DFT results

Sr2AlTaO6 (space group P4/mmm) by SevenNet-0 (machine-learned potential) => mean atomic volume 12 Å³ per atom
In3AsSb2 (space group Imm2, No. 44) by PET-MAD-S 1.6 (machine-learned potential) => mean atomic volume 33 Å³ per atom
YScO3 (space group R3c) by DFT (PBE) (remark: doubtful) => mean atomic volume 13 Å³ per atom
ordered Zn0.6Cd0.4S0.8Te0.2 (space group Imm2, No. 44) by AM05 (remark: doubtful: the pseudopotential, basis or grid may have caused an error) => mean atomic volume 24 Å³ per atom